Within DFT-LDA, Sb replacing Sn in Cs2SnHgBr6 (space group Fm-3m, cubic) (1/4 substitution) is found to have a calculated gap between the highest occupied and lowest unoccupied levels of 0.000 eV.
Within rVV10, neutral H at an interstitial site in WMo3S6Se2 (space group Imm2, orthorhombic) (supercell size: 24 atoms) is found to have a calculated gap between the highest occupied and lowest unoccupied levels of 0.000 eV.
Mo replacing Zr (8-fold site) in Zr3GeO8 (space group I-42m, tetragonal) (1/6 substitution) was studied in DFT (PBEsol), where its calculated gap between the highest occupied and lowest unoccupied levels equals 0.522 eV.
Within GAM, Hf replacing Y in YCuO3 (space group Pnma, orthorhombic) (1/8 substitution) is found to have a calculated gap between the highest occupied and lowest unoccupied levels of 0.000 eV.
P replacing N (next to 3 Ga and 3 In) in ScIn2GaN4 (space group R3m, rhombohedral) (P doping level: 25%) was studied in WC, where its calculated gap between the highest occupied and lowest unoccupied levels equals 0.000 eV.
Within SCAN+rVV10, the neutral Hg vacancy (next to 4 Te) in Cd3Hg3SeTe5 (space group P1, triclinic) (supercell size: 24 atoms) is found to have a calculated gap between the highest occupied and lowest unoccupied levels of 0.000 eV.
A neutral Pb antisite on the Te site (next to 6 Pb) in Pb4SnZnTe6 (space group P1, triclinic) (supercell size: 36 atoms) was studied in DFT (PBEsol), where its calculated gap between the highest occupied and lowest unoccupied levels equals 0.000 eV.
Within DFT-LDA, the neutral Ge vacancy (site 1 of 4) in Ge2Si5 (space group Cm, monoclinic) (supercell size: 42 atoms) is found to have a calculated gap between the highest occupied and lowest unoccupied levels of 0.000 eV.
Within WC, Sr replacing Ca in CaPdBN (space group P4/nmm, tetragonal) (1/16 substitution) is found to have a calculated gap between the highest occupied and lowest unoccupied levels of 0.000 eV.
Within DFT (PBEsol), neutral interstitial Ge in Ba9Ge4O (space group C2/m, monoclinic) (supercell size: 28 atoms) is found to have a calculated gap between the highest occupied and lowest unoccupied levels of 0.000 eV.
Zn substituting for Au in Cs3Au2I (space group P4/mmm) (25% Zn) was studied in DFT (PBEsol), where its calculated gap between the highest occupied and lowest unoccupied levels equals 0.000 eV.
MgHg4Te5 (space group R3m, rhombohedral) was studied in DFT (PBEsol), where its calculated gap between the highest occupied and lowest unoccupied levels equals 0.000 eV.
Within LDA+U, C replacing O in Ni2SiO4 (space group Fd-3m, cubic) (C doping level: 12.5%) is found to have a calculated gap between the highest occupied and lowest unoccupied levels of 0.184 eV.
Within AM05, Se replacing As (site 2 of 2) in In4P2AsSb (space group Cm, monoclinic) (1/4 substitution) is found to have a calculated gap between the highest occupied and lowest unoccupied levels of 0.000 eV.
Within r2SCAN+rVV10, Al replacing Ge in K2MnGeF6 (space group R-3, rhombohedral) (1/4 substitution) (remark: doubtful) is found to have a calculated gap between the highest occupied and lowest unoccupied levels of 0.098 eV.
Within r2SCANh, a neutral O vacancy in RaPdO2 (space group Cmcm) (32-atom cell) is found to have a calculated gap between the highest occupied and lowest unoccupied levels of 1.103 eV.